Computed values

Task: estimate the HSE06 result for a (100) film of Sc2Pt2Ga (about 8 Å thick (on the ordered crystal's own axes), with Sn for the outermost Ga).
Answer: calculated bandgap 0.00 eV